DFT results

- amorphous In-Ga-Zn oxide (In:Ga:Zn = 2:2:1), O atom (bonded to 1 In and 2 Ga at 1.81 to 2.09 Å), defect-free, quenched sample 1: HSE06 on r2SCAN geometries (remark: such values missed their lab check; a learned potential made the glass) quadrupole coupling C_Q of ¹⁷O 3.46 MHz
- InGaZnO4 in the amorphous phase, O atom (bonded to 1 In and 2 Ga; 3.16 Å from the defect) at an O vacancy holding one H (charge -1; as H on metal; the missing O was bonded to 3 In and 1 Ga; nearest metals In at 2.1 Å, In at 2.3 Å, Ga at 2.4 Å, In at 2.6 Å and Ga at 3.7 Å): LAK on r2SCAN geometries (remark: such values missed their lab check; a learned potential made the glass; metals trap two of the electrons, and in HSE06 such forms are almost never as stable as charge +1) quadrupole coupling C_Q of ¹⁷O 5.11 MHz
- a-InGaZnO (In:Ga:Zn = 1:1:4), O atom (bonded to 1 In and 3 Zn; 3.91 Å from the defect) at an O vacancy (charge +2; the missing O was bonded to 1 In and 3 Zn; nearest metals Zn at 1.9 Å, Zn at 2.1 Å, In at 2.2 Å, Zn at 2.5 Å and Zn at 3.6 Å): LAK on r2SCAN geometries (remark: such values missed their lab check; a learned potential made the glass) quadrupole coupling C_Q of ¹⁷O -3.72 MHz
- amorphous In-Ga-O with In:Ga = 1:5, O atom (bonded to 3 Ga; 3.87 Å from the defect) at an O vacancy (charge +2; the missing O was bonded to 3 Ga; nearest metals Ga at 2.1 Å, Ga at 2.6 Å, Ga at 2.7 Å, Ga at 3.1 Å and Ga at 3.4 Å): HSE06 on r2SCAN geometries (remark: such values missed their lab check; a learned potential made the glass; includes a lasting rearrangement of the glass) quadrupole coupling C_Q of ¹⁷O 4.99 MHz
- amorphous In-Ga-Zn oxide (In:Ga:Zn = 4:2:3), O atom (bonded to 2 In and 1 Zn at 2.06 to 2.14 Å), defect-free, quenched sample 2: r2SCAN with semicore states (remark: such values missed their lab check; a learned potential made the glass) quadrupole coupling C_Q of ¹⁷O 4.68 MHz
- a-InGaZnO (In:Ga:Zn = 2:1:1), O atom (neighbours Ga at 1.84 Å (which has 4 O), In at 2.15 Å (5 O), In at 2.16 Å (6 O); 3.11 Å from the defect) at an O vacancy holding one H (charge -1; as H on metal; the missing O was bonded to 2 In and 1 Ga; nearest metals Ga at 1.5 Å, In at 1.7 Å, In at 2.3 Å, Ga at 3.8 Å and In at 3.9 Å): LAK on r2SCAN geometries (remark: such values missed their lab check; a learned potential made the glass; metals trap two of the electrons, and in HSE06 such forms are almost never as stable as charge +1) quadrupole coupling C_Q of ¹⁷O -3.84 MHz, field-gradient asymmetry η 0.73
- a-InGaZnO (In:Ga:Zn = 5:1:3), O atom (bonded to 3 In; 2.94 Å from the defect) at an O vacancy holding one H (charge -1; as H on metal; the missing O was bonded to 2 In, 1 Ga and 1 Zn; nearest metals In at 1.8 Å, In at 1.9 Å, In at 2.7 Å, In at 3.3 Å and Ga at 3.6 Å): r2SCAN (remark: such values missed their lab check; a learned potential made the glass; it may ionize in a larger cell; metals trap two of the electrons, and in HSE06 such forms are almost never as stable as charge +1) quadrupole coupling C_Q of ¹⁷O 5.50 MHz, field-gradient asymmetry η 0.82
- amorphous In-Ga-Zn oxide (In:Ga:Zn = 3:1:1), O atom (bonded to 3 In; 2.18 Å from the defect) at an O vacancy (charge 0; the missing O was bonded to 2 In and 1 Zn; nearest metals In at 2.0 Å, Zn at 2.1 Å, In at 2.6 Å, In at 2.7 Å and Ga at 3.4 Å): LAK on r2SCAN geometries (remark: such values missed their lab check; a learned potential made the glass; it may ionize in a larger cell) quadrupole coupling C_Q of ¹⁷O 1.59 MHz
- amorphous In-Ga-Zn oxide (In:Ga:Zn = 3:1:2), O atom (bonded to 2 In and 2 Zn; 3.94 Å from the defect) at interstitial H (charge -1; as H on metal; nearest metals Ga at 1.6 Å, Zn at 2.1 Å, In at 3.1 Å, Zn at 3.2 Å and In at 3.3 Å): LAK on r2SCAN geometries (remark: such values missed their lab check; a learned potential made the glass; usually not the lowest form at this charge; includes a lasting rearrangement of the glass) quadrupole coupling C_Q of ¹⁷O 0.72 MHz
- amorphous In-Ga oxide (In:Ga = 2:1), O atom (bonded to 3 In; 3.98 Å from the defect) at interstitial H (charge +1; as a hydroxyl; nearest metals Ga at 2.5 Å, Ga at 2.6 Å, Ga at 2.6 Å, In at 2.8 Å and In at 2.9 Å): LAK on r2SCAN geometries (remark: such values missed their lab check; a learned potential made the glass) quadrupole coupling C_Q of ¹⁷O 3.66 MHz
- amorphous In-Ga-Zn oxide (In:Ga:Zn = 1:2:1), O atom (neighbours Ga at 1.93 Å (which has 4 O), Ga at 2.02 Å (4 O), Zn at 2.07 Å (5 O), In at 2.30 Å (5 O); 2.9 Å from the defect) at an O vacancy (charge +2; the missing O was bonded to 2 Ga and 1 Zn; nearest metals Zn at 2.2 Å, Ga at 2.3 Å, Ga at 2.6 Å, Zn at 3.3 Å and Zn at 3.5 Å): LAK on r2SCAN geometries (remark: such values missed their lab check; a learned potential made the glass) quadrupole coupling C_Q of ¹⁷O 3.16 MHz, field-gradient asymmetry η 0.48
- amorphous In-Ga-O with In:Ga = 1:1, O atom (of a hydroxyl; neighbours Ga at 1.92 Å (which has 5 O), In at 2.21 Å (4 O), In at 2.65 Å (7 O); H at 1.013 Å; 1.01 Å from the defect) at interstitial H (charge -1; as a hydroxyl; nearest metals Ga at 2.3 Å, In at 2.5 Å, In at 2.7 Å, In at 2.7 Å and In at 2.9 Å): HSE06 on r2SCAN geometries (remark: such values missed their lab check; a learned potential made the glass; metals trap two of the electrons, and in HSE06 such forms are almost never as stable as charge +1; the sign means little, as η is near 1) quadrupole coupling C_Q of ¹⁷O 3.57 MHz, field-gradient asymmetry η 0.88